Computed values

O vacancy plus 2 H near the a-SiO2/a-InGaZnO4 heterointerface, model 2, a-InGaZnO4 side of interface 2, d = 0.5 Å by DFT-r2SCAN (remark: one site in one model; shallow levels aren't counted; the passivant doesn't stay bonded at the defect; a nearby site is lower; a lower state of another sort isn't counted; includes a wider rearrangement of the stack) -> charge state stable throughout the band gap of amorphous InGaZnO4 4 e
Sn_Ga near the a-Al2O3/a-InGaZnO4 interface, a-InGaZnO4 side of interface 1, d = 0.6 Å by DFT-r2SCAN (remark: one site in one model; shallow levels aren't counted) -> charge state stable throughout the band gap of amorphous InGaZnO4 1 e